Calculated properties

- freestanding (10-10)-oriented film of wurtzite GaN (P63mc, 8 cation layers thick), no adsorbates: r2SCAN+rVV10 (remark: not checked against measurements) mean cation–N bond length for 3-coordinate N at the surface 1.86 Å, average Bader charge on surface N atoms bonded to 3 cations -1.54 e, mean cation–N bond length for 4-coordinate N at the surface 1.94 Å, average Bader charge on surface N atoms bonded to 4 cations -1.59 e
- freestanding (0001)-oriented film of wurtzite AlN (P63mc, 6 cation layers thick), 2×2 surface unit cell (33 Å²) with 3 each of OH⁻ and H⁺ adsorbed on the positive and negative sides, respectively: r2SCAN+rVV10 (remark: not checked against measurements) ⟨M–N⟩ bond length of 3-coordinated N at the negative polar (P⁻) termination 1.81 Å, mean net atomic charge from Bader analysis for nitrogen bonded to 3 cations on the face at the negative end of the polarisation -2.36 e, average M–(μ_3-NH) bond length at the P− surface 1.90 Å, average Bader charge of NH coordinated to 3 cations on the negatively polarized surface -1.63 e
- a free-standing (110) film of 4 cation layers cut from rutile (P42/mnm) TiO2, 2×1 cell, with 2 × (O replaced by NH) on each face per 38 Å² cell: r2SCAN+rVV10 (remark: not checked against measurements) mean bond length of N bound to 3 cations (inside the film) 1.91 Å, mean Bader charge of N bound to 3 cations (inside the film) -1.33 e